Calculated properties

With HSE06//r2SCAN+rVV10, we obtain for the reaction O(surface) + 2 HF(g) → 2 F(surface) + H2O(g) on surface obtained from the bare (111) face of bixbyite-structured In2O3 by exchanging 10.1 O per nm² for 2 F apiece (A = 1.78 nm² per surface cell) (remark: not checked against measurements; a rebuilt layer, which a real surface needn't reach) an average reaction energy from zero to this coverage of -1.20 eV and a mean energy change of the reaction on going from 6.8 nm⁻² to this coverage of -0.85 eV.